First-principles data

crystal; symmetry; method; bulk modulus K [GPa]
Co₅FeZn₂; #139; PET-OMat-S (machine-learned potential); 163